Computed values

α-PbO in P4/nmm
functional: HSE
assured m*_DOS,h (HSE06): 3.31 m_0

BaLaNb2O3N3 in Pmc2_1
functional: MPB, on r²SCAN with the gap of HSE06
minimum pitch between two waveguides at 633 nm: 614 nm

B2 ScCu
functional: r²SCAN+rVV10
net magnetic moment μ: 0.00 μ_B/atom

Ag2NbMo2Te6 in C2/m, gap: HSE06, wavelength: 365, period: 100, width: 30, height: 150
functional: r²SCAN+rVV10, with independent particles
real part of the film's complex refractive index at 365 nm: 3.55
Im(ñ) of the film at 365 nm: 2.10

Li2Ti2NiPdIn2 in P-4m2, temperature: 600, bands: hse06, carriers: holes, doping: 19
functional: perturbation theory (r²SCAN)
ε∞ used in AMSET: 24.6

Cu3Hf2Nb2O12 in Pn-3
functional: r²SCAN+U
net magnetic moment μ: 0.00 μ_B/atom

Tl2Pb2O3 in I2_13
functional: r²SCAN
theoretical Eg (direct): 2.66 eV

h-YFeO3 in P6_3cm
functional: r²SCAN+U
heat of formation: -2.85 eV per atom

NaSbSeS in Cc
functional: HSE
theoretical Eg (direct): 1.73 eV
theoretical energy gap including spin-orbit interaction: 1.62 eV

YThSb2 in I4_1/amd, spin-orbit: if heavy
functional: the bands' velocities (r²SCAN, with PBEsol's spin-orbit correction)
intraband plasma energy at the r2SCAN level: 4.12 eV

MnFe6Co2 in C2/m, (13-2) surface
functional: r²SCAN
surface energy: 2.58 J/m²

Ca4Sc3N5 in R-3m
functional: GGA-PBEsol
line resistivity at 8 nm linewidth and 300 K (square cross-section): 25.7 μΩ·cm

Ba3PbO in P6_3/mmc
functional: r²SCAN
heat of formation: -1.58 eV per atom

SnGe4Te5 in R3m, temperature: 600, bands: hse06, carriers: electrons, doping: 19
functional: phonons at Γ and the response to a field (r²SCAN+rVV10)
low-frequency dielectric constant used as input to AMSET: 108.9
effective polar phonon energy: 18 meV

Ag2ZnTiSe4 in I-42m, (105) surface
functional: r²SCAN
surface energy: 0.38 J/m²

Ni2OsIr2 in C2/m
functional: r²SCAN
mean imaginary relative permittivity ε″ due to interband transitions in the 800–2500 nm range: 81.1
mean absorption cross section per unit volume of a small sphere in water at wavelengths from 700 to 1350 nm: 2.2 μm² per μm³
mean absorption cross section per unit volume of a small sphere in water at wavelengths from 400 to 700 nm: 6.8 μm² per μm³

Al2S3 in Imm2
functional: r²SCAN
heat of formation: -1.24 eV per atom
lab value: Al2S3 (P61): formation enthalpy = -172.9 kcal/mol (298 K, combustion microbomb calorimetry)

ZnSc8Ti9N18 in R3m
functional: r²SCAN
net magnetic moment μ: 0.00 μ_B/atom

olivine-type Mg2GeSe4
functional: r²SCAN's bands fitted to HSE06's (with spin-orbit coupling)
bandgap of the input band structure (HSE06 with SOC): 2.30 eV

ReMn2B in Cmcm, (023) surface
functional: r²SCAN
surface energy: 2.55 J/m²

TlNi8F24 in Pm-3
functional: r²SCAN
heat of formation: -1.99 eV per atom

LiAg3Si2O6 in C2/m
functional: HSE
theoretical E_gap: 2.50 eV

Cu2CdO4 in P2/c
functional: r²SCAN+rVV10
net magnetic moment μ: 0.00 μ_B/atom

TiSn6O8 in F-43m
functional: r²SCAN
modulus of rigidity: 17 GPa
Young's modulus E: 44 GPa